First-principles data

PBE0-D3(BJ)//ωB97X-D3(BJ) run on gaseous RhO, name: rhodium monoxide finished: electron affinity E(optimized neutral) − E(optimized anion) = 1.31 eV
r2SCAN-D4//ωB97X-D3(BJ) run on gaseous Ru(CO)3(NCMe), name: (acetonitrile)tricarbonylruthenium (remark: not checked against measurements; the ion may have a lower form) finished: adiabatic electron affinity (AEA) for forming the rearranged anion = 1.30 eV
PBE0-D3(BJ)//ωB97X-D3(BJ) run on gaseous SiCl2(PMe3), name: dichloro(trimethylphosphine)silicon (remark: not checked against measurements) finished: adiabatic electron affinity (anion is a weakly bound complex of fragments) = 0.36 eV, anion VDE (anion is a weakly bound complex of fragments) = 1.80 eV
ωB97M-V//ωB97X-D3(BJ) run on gaseous YCpBr, name: bromo(cyclopentadienyl)yttrium (remark: not checked against measurements) finished: electron affinity E(optimized neutral) − E(optimized anion) = 0.85 eV
ωB97M-V//ωB97X-D3(BJ) run on gaseous CrO3, name: chromium trioxide (remark: unsure, as CCSD(T) disagrees; the double hybrid and the other functionals disagree) finished: electron affinity E(optimized neutral) − E(optimized anion) = 4.00 eV
ωB97M-V//ωB97X-D3(BJ) run on gaseous Ti(vinyl)(NMe2)2, name: bis(dimethylamido)(vinyl)titanium (remark: not checked against measurements) finished: adiabatic electron affinity (AEA) for forming the rearranged anion = 0.29 eV
r2SCAN-D4//ωB97X-D3(BJ) run on gaseous PtBr, name: platinum monobromide (remark: not checked against measurements; includes a large, rough spin-orbit shift; this method's vertical and adiabatic electronic energies are in an impossible order, so at least one is poor) finished: electron affinity E(optimized neutral) − E(optimized anion) = 2.35 eV
B2GP-PLYP-D3(BJ)//ωB97X-D3(BJ) run on gaseous AlMe2(PH3), name: dimethyl(phosphine)aluminium (remark: not checked against measurements) finished: adiabatic electron affinity (anion is a weakly bound complex of fragments) = 0.51 eV, anion VDE (anion is a weakly bound complex of fragments) = 1.16 eV
ωB97M-V//ωB97X-D3(BJ) run on gaseous RhCp(NCMe), name: (acetonitrile)(cyclopentadienyl)rhodium (remark: not checked against measurements; the ion may have a lower form) finished: electron affinity E(optimized neutral) − E(optimized anion) = 1.17 eV
ωB97M-V//ωB97X-D3(BJ) run on gaseous SnCl4(PH3), name: tetrachloro(phosphine)tin (remark: not checked against measurements) finished: adiabatic electron affinity (anion is a weakly bound complex of fragments) = 2.51 eV, anion VDE (anion is a weakly bound complex of fragments) = 3.69 eV
CCSD(T)//ωB97X-D3(BJ) run on gaseous CuO2, name: copper dioxide (remark: a ground state's spin is unsure) finished: electron affinity E(optimized neutral) − E(optimized anion) = 3.54 eV
B2GP-PLYP-D3(BJ)//ωB97X-D3(BJ) run on gaseous Hf(NMe2)3(O2CH), name: tris(dimethylamido)(formato)hafnium (remark: not checked against measurements; the ion is at best metastable) finished: electron affinity E(optimized neutral) − E(optimized anion) = -0.20 eV, VDE of the anion = 1.45 eV
CCSD(T)//ωB97X-D3(BJ) run on gaseous Si(iBu)F3, name: trifluoro(isobutyl)silane (remark: the ion is at best metastable; a dipole-bound anion wouldn't show in this basis) finished: electron affinity E(optimized neutral) − E(optimized anion) = -0.94 eV
ωB97M-V//ωB97X-D3(BJ) run on gaseous Ni(CO)(NCMe), name: (acetonitrile)(carbonyl)nickel (remark: not checked against measurements) finished: adiabatic electron affinity (AEA) for forming the rearranged anion = 0.37 eV
ωB97M-V//ωB97X-D3(BJ) run on gaseous WCl4(NHtBu), name: (tert-butylamido)tetrachlorotungsten (remark: not checked against measurements) finished: electron affinity E(optimized neutral) − E(optimized anion) = 3.10 eV
B2GP-PLYP-D3(BJ)//ωB97X-D3(BJ) run on gaseous Cu(nacnac)(OH2), name: aqua(N,N'-dimethyl-2,4-pentanediiminato)copper (remark: not checked against measurements; the ion is at best metastable; a dipole-bound anion wouldn't show in this basis) finished: adiabatic electron affinity (anion is a weakly bound complex of fragments) = -0.11 eV
PBE0-D3(BJ)//ωB97X-D3(BJ) run on gaseous Mo(NCMe), name: (acetonitrile)molybdenum (remark: not checked against measurements; a ground state's spin is unsure; the ion may have a lower form) finished: electron affinity E(optimized neutral) − E(optimized anion) = 0.65 eV
ωB97M-V//ωB97X-D3(BJ) run on gaseous Zr(SiMe3)(OMe)2, name: dimethoxo(trimethylsilyl)zirconium (remark: not checked against measurements; a ground state's spin is unsure) finished: electron affinity E(optimized neutral) − E(optimized anion) = 0.51 eV